{"compound": "Sb substituting for Si at the coincidence interface of Si-terminated NiSi2(111) with Ti-terminated TiN(111)", "system": "substituting on the most compressed Si site, one solute atom per 0.88 nm², matched at 7:12 surface cells, rotated by 10.9°, TiN strained by -2.8% and -2.8%", "method": "r²SCAN", "remark": "not checked against measurements; an idealized interface, with no sites tried inside the TiN", "segregation energy E_seg (zero: solute substituting in bulk NiSi2, negative: bound) [eV]": -0.21}